At the MACE-MPA-0 (machine-learned potential) level, cubic AgAuNi2 (Fm-3m) shows an average volume per atom of 14 Å^3/atom.